Ti2InN (space group R-3m) by HSE12s -> mean atomic volume 14 Å³/atom
orthorhombic Si₂CSn (space group Fmm2) by optB88-vdW -> mean atomic volume 20 Å³/atom